compound & symmetry & method & result \\
\hline
ordered Mg₀.₇₅Cd₀.₂₅Te & P4̄m2 & r2SCAN+rVV10 & occupation n_4d per Cd atom 10; centre of gravity of the occupied Cd 4d states with respect to the top of the valence band -7.86 eV; occupation n_5s per Te atom 1.9; centre of gravity of the occupied Te 5s states with respect to the top of the valence band -10.20 eV; occupation n_5p per Te atom 5.3; centre of gravity of the occupied Te 5p states with respect to the top of the valence band -1.57 eV \\
YP₃O₉ & C222₁ & r2SCAN & occupation n_4d per Y atom 1.1; centre of gravity of the occupied Y 4d states with respect to the top of the valence band -3.74 eV; occupation n_3p per P atom 1.1; centre of gravity of the occupied P 3p states with respect to the top of the valence band -5.93 eV; occupation n_2p per O atom 5.0; centre of gravity of the occupied O 2p states with respect to the top of the valence band -3.05 eV \\
W₂RhB₂ & Immm & r2SCAN & occupation n_5d per W atom 4.9; band center ε_5d − E_F of occupied W states -3.68 eV; occupation n_4d per Rh atom 8.1; band center ε_4d − E_F of occupied Rh states -4.07 eV; occupation n_2p per B atom 2.6; band center ε_2p − E_F of occupied B states -5.35 eV \\
BaSr₂CuF₈ & P1̄ & r2SCAN+U & occupation n_5p per Ba atom 5.9; centre of gravity of the occupied Ba 5p states with respect to the top of the valence band -8.63 eV; occupation n_3d per Cu atom 9.1; centre of gravity of the occupied Cu 3d states with respect to the top of the valence band -2.31 eV; occupation n_2p per F atom 5.8; centre of gravity of the occupied F 2p states with respect to the top of the valence band -1.56 eV \\
Fr2SnAt2Cl2 & I4/mmm & r2SCAN+rVV10 & occupation n_5s per Sn atom 1.9; centre of gravity of the occupied Sn 5s states with respect to the top of the valence band -5.71 eV; occupation n_5p per Sn atom 1.5; occupation n_6p per At atom 5.5; centre of gravity of the occupied At 6p states with respect to the top of the valence band -1.63 eV; occupation n_3p per Cl atom 5.6 \\
Zr₃Co₃Ge₃H₂ & P6̄2m & r2SCAN & occupation n_4d per Zr atom 3.1; band center ε_4d − E_F of occupied Zr states -3.21 eV; occupation n_3d per Co atom 7.9; band center ε_3d − E_F of occupied Co states -2.09 eV; occupation n_4s per Ge atom 1.4; band center ε_4s − E_F of occupied Ge states -9.50 eV \\
CrMn₂GeN & P4̄m2 & r2SCAN & occupation n_3d per Cr atom 4.9; band center ε_3d − E_F of occupied Cr states -2.48 eV; occupation n_3d per Mn atom 5.5; band center ε_3d − E_F of occupied Mn states -3.25 eV; occupation n_4s per Ge atom 1.6; band center ε_4s − E_F of occupied Ge states -9.22 eV \\
KMgAlH₆ & P312 & r2SCAN & occupation n_3p per K atom 6.0; centre of gravity of the occupied K 3p states with respect to the top of the valence band -12.46 eV; occupation n_3p per Al atom 2.1; centre of gravity of the occupied Al 3p states with respect to the top of the valence band -2.68 eV; occupation n_1s per H atom 1.4; centre of gravity of the occupied H 1s states with respect to the top of the valence band -1.84 eV \\